With HSE06, we obtain for the (11-20) face of BaPdNiGa intermetallic (space group R3m) (4.3 Å thick film) (remark: doubtful) an electronic density of states near the Fermi level (within about 0.2 eV) of 0.543 states/eV per atom.